DFT results

gas-phase reaction AuMe(NCMe) → AuMe + MeCN, NCMe: acetonitrile by PBE0-D3(BJ) -> Au-N bond length to the leaving ligand in the reactant 2.035 angstrom, overall Wiberg-Mayer bond order between the leaving ligand and the rest of the complex 0.33, relaxed force constant of the cleaved bond, before cleavage 152 N/m, Bader charge of the leaving ligand in the reactant 0.07 e, bond snapping energy (electronic, unrelaxed fragments) 116 kJ/mol
an isolated pair of neutral He and Cl atoms, lowest electronic state found, classical scattering by the repulsive part of the potential, by centre-of-mass energy by scalar-relativistic r2SCAN (remark: not checked against measurements) -> σ_MT(E = 100 eV) 1.12 Å², σ_MT(E = 300 eV) 0.536 Å², σ_MT(E = 1000 eV) 0.178 Å², σ_MT(E = 3000 eV) 0.0514 Å²
bare (110) face of molybdenum, reaction Mo(C6H6)2 → C12H11Mo* + H* (by C-H scission) at a full inhibitor layer of (dimethylamino)trimethylsilane (bound by SiMe3(NMe2) → SiC5H14N* + ½ H2; 2.0 per nm²), less one molecule per cell,, slab cell with a surface area of 1.54 nm² by optB88-vdW//r2SCAN+rVV10 (remark: not checked against measurements) -> ΔE‡ (from the adsorbed state) 0.15 eV
the gas-phase dissociation MoF(OH)⁻ → Mo(OH)⁻ + F by ωB97M-V//ωB97X-D3(BJ) (remark: not checked against measurements; a ground state's spin is unsure) -> dissociation energy D_0 5.55 eV
elementary step Mo(NH₃)Cl* → Mo(NH₃)* + Cl* on β-Mo₂N(001) (Mo/N termination) by RPBE//rev-vdW-DF2 (remark: the top lies below the separated reactants or products) -> forward activation barrier from the adsorbed reactant 0.24 eV
a-SiO₂ with a surface OH coverage of 4.1 per nm², W(CO)6 adsorbed on a full inhibitor layer of (dimethylamino)trimethylsilane (bound by SiMe3(NMe2) + H* → SiC3H9* + C2H7N; 2.8 per nm²), slab cell with a surface area of 1.45 nm² by optB88-vdW//r2SCAN+rVV10 (remark: not checked against measurements; one patch of a glass that a learned potential made; the slab has a lower form) -> energy of molecular adsorption, with negative values meaning bound -0.74 eV
amorphous phase of Al₂O₃, reaction Al-O + H2S → Al-SH + H-O of one molecule with one Al-O bond, at one 1.88 Å bond picked for a low transition state and for a low product, with the attacked Al bonded to 5 O, and the leaving O to 3 Al at angles of 94° and 131° to the bond, before the molecule comes by r2SCAN+rVV10 (remark: a learned potential made the glass) -> net atomic charge on the attacked Al (Bader) 2.51 e, Bader charge on the leaving O atom -1.67 e
SiCl₂I(ads) → SiCl₂(ads) + I(ads) on Si-terminated PtSi(011) (axes b < a < c) by rev-vdW-DF2 (remark: not checked against measurements) -> ΔE_rxn (species adsorbed separately) -0.43 eV
pentatitanium trisilicide (P6₃/mcm), titanium vacancy by r2SCAN + transition-state theory with r2SCAN vibrations (remark: this method missed its lab check on diffusion in compounds; uses lower magnetic states in which it wasn't relaxed) -> log₁₀ of the defect's own diffusivity parallel to c (cm²/s, not multiplied by defect concentration) at 300 °C -16.4
gaseous Hf(MeCp)I3 by PBE0-D3(BJ) -> smallest Hf-C interatomic distance, central atom to ligand 2.453 angstrom, r_max(Hf–C), central atom to ligand 2.478 angstrom, central-atom-to-ligand Hf-I distance 2.713 angstrom, intrinsic atomic orbital (IAO) charge of the central Hf atom 0.93 e, net atomic charge of the central hafnium atom by Bader partitioning 2.09 e
the aqueous cleavage of the Si-N bond of Si(OH)3-N(SiH3)2 (a cluster model of silicon nitride) by NH3, 3 further explicit waters, etchant at 1 mol/L, associative path by ωB97M-V/SMD//B3LYP-D4 (remark: this method missed its lab check; in ωB97M-V/SMD it lies below a neighboring minimum, so is no barrier from that side) -> Gibbs free energy change ΔG on going from the separated reactants to the second TS (Si–N scission) at 25 °C 89.1 kJ/mol
gas-phase reaction e + Si(SiH₃)Cl₃ → Si(SiH₃)Cl₂ + Cl⁺ + 2e by r2SCAN-D4//ωB97X-D3(BJ) (remark: not checked against measurements) -> thermodynamic threshold (T = 0 K) 17.52 eV
gaseous bis(bis(trimethylsilyl)amido)tin (Sn(hmds)2), Sn atom (bonded to 2 N), one molecule in free space by HSE06 ΔSCF on r2SCAN+rVV10 geometries (remark: its calibration, in a metal, may not carry over) -> Sn 3d5/2 CEBE (vs. vacuum, calibrated to one measured line) 491.94 eV
amorphous In-Ga-O with In:Ga = 2:1, O atom (bonded to 3 In and 1 Ga; 3.88 Å from the defect) at interstitial H (charge -1; as H on metal; nearest metals In at 1.9 Å, In at 1.9 Å, Ga at 2.5 Å, Ga at 2.6 Å and In at 3.2 Å) by r²SCAN (remark: such values missed their lab check; a learned potential made the glass; usually not the lowest form at this charge; includes a lasting rearrangement of the glass) -> NQCC C_Q for ¹⁷O 2.73 MHz, electric field gradient asymmetry parameter 0.83
gaseous HfI2⁻, anion of: hafnium diiodide by ωB97M-V//ωB97X-D3(BJ) -> spin multiplicity of the ground state 2
amorphous InGaZnO4 of low density (5.53 g/cm³), O atom (bonded to 1 Ga and 2 Zn; 3.19 Å from the defect) at an O vacancy holding one H (charge +1; as H on metal; the missing O was bonded to 1 Ga and 2 Zn; nearest metals Zn at 2.1 Å, Ga at 2.2 Å, Zn at 2.5 Å, Zn at 3.3 Å and Ga at 3.8 Å) by r²SCAN (remark: such values missed their lab check; a learned potential made the glass; includes a lasting rearrangement of the glass) -> NQCC C_Q for ¹⁷O 5.34 MHz, electric field gradient asymmetry parameter 0.38
amorphous In-Ga-O with In:Ga = 1:5, O atom (bonded to 3 Ga at 1.85 to 1.89 Å), melt-quench model no. 1, without defects by r2SCAN with semicore states (remark: such values missed their lab check; a learned potential made the glass) -> NQCC C_Q for ¹⁷O 5.79 MHz
an isolated pair of neutral C and In atoms, lowest electronic state found, relative to the separate atoms by scalar-relativistic CCSD(T) (remark: not checked against measurements) -> V(r = 0.15 Å) 9680.2 eV, V(r = 0.2 Å) 5681.7 eV, V(r = 0.25 Å) 3556.4 eV, V(r = 0.3 Å) 2329.6 eV, V(r = 0.35 Å) 1597.6 eV, V(r = 0.4 Å) 1143.3 eV
B2 ruthenium monoaluminide (Pm3̄m), relaxed using the r2SCAN functional by r2SCAN + SOC + Boltzmann transport with a constant mean free path (remark: the same calculation in r2SCAN missed its lab check) -> apparent carrier conc. n_Hall at 295 K (from magnitude of avg. R_H) 4.45 ×10²² cm⁻³, Hall mobility per nm of mean free path at 295 K 2.45 cm²/(V s)
neutral H atom interacting with a neutral Hf atom in vacuum, most stable electronic state found within the spin-unrestricted approach by scalar-relativistic r2SCAN -> number of spin-up minus spin-down electrons with the atoms 0.2 Å apart 3, number of spin-up minus spin-down electrons with the atoms 0.5 Å apart 3, number of spin-up minus spin-down electrons with the atoms 0.6 Å apart 1, number of spin-up minus spin-down electrons with the atoms 0.7 Å apart 1, number of spin-up minus spin-down electrons with the atoms 0.8 Å apart 1
amorphous-phase AlF₃, reaction Al* + 3 F* + 2 Zn(C2H5)2(g) → Al vacancy + AlF(C2H5)2(g) + 2 ZnF(C2H5)(g) at a top Al atom (originally bonded to 5 F), A = 1.39 nm² per surface cell by HSE06-D3(BJ)//r2SCAN+rVV10 (remark: r2SCAN+rVV10 missed its lab check on which materials etch; one site of one small amorphous model) -> energy change of the overall reaction per etched atom 5.24 eV
Si (Fd-3m), V on Si's site at the Lomer edge dislocation, Burgers vector 1/2⟨110⟩, line along ⟨110⟩, glide plane (001), core structure: 5/7 ring, one defect per 15.4 Å of line by r²SCAN (remark: the crystal between the cell's cores is strongly sheared) -> nearest-neighbor distance of V at the dislocation core, charge state -1 2.5 angstrom, Loewdin partial charge of the vanadium atom at the dislocation core, for overall defect charge -1 0.81 e, Hirshfeld moment on the V atom at the dislocation core (q = -1) 2.13 Bohr magnetons, lowest-energy site to core center distance (q = -1) 3.0 angstrom, excess Voronoi volume of its most stable site in the clean dislocation core, for charge state -1 20.7 %
polar orthorhombic (Pca21) ZrO2 with La on 12.5% of the cation sites and compensating vacancies on 3.12% of the O sites, stress-free, one quasi-random Zr28La4O62 cell, single domain, axis 1 the long one and 3 along the polarization as counted from fluorite by LDA (remark: not checked against measurements; the polar phase is strongly distorted) -> piezoelectric modulus e31 1.81 C m⁻², piezoelectric modulus e32 -0.27 C m⁻², piezoelectric modulus e15 0.34 C m⁻², piezoelectric modulus e24 1.11 C m⁻²
lead zirconate titanate 50/50 (R3m), zirconium-site niobium by HSE (remark: a charge may not be stable; this method missed its lab check on levels) -> free-to-bound emission linewidth at room temperature (hole capture in charge state 0) 0.64 eV